Q: What does HSE06 on r2SCAN geometries give for an O atom (bonded to 1 In and 2 Ga; 2.92 Å from the defect) at an O vacancy (charge +2; the missing O was bonded to 2 In and 1 Zn; nearest metals In at 2.2 Å, In at 2.3 Å, Zn at 2.5 Å, Zn at 2.9 Å and Ga at 3.5 Å) in a-InGaZnO (In:Ga:Zn = 2:1:2) (remark: such values missed their lab check; a learned potential made the glass)?
A: The quadrupole coupling C_Q of ¹⁷O is 5.33 MHz.

Task: estimate the LAK on r2SCAN geometries result for an O atom (bonded to 3 Ga; 3.71 Å from the defect) at interstitial H (charge +1; as a hydroxyl; nearest metals Ga at 2.4 Å, Zn at 2.5 Å, Ga at 2.5 Å, Ga at 2.6 Å and Zn at 3.3 Å) in amorphous Ga-Zn mixed oxide with a molar Ga-to-Zn ratio of 2:1 (remark: such values missed their lab check; a learned potential made the glass).
Answer: quadrupole coupling C_Q of ¹⁷O 5.35 MHz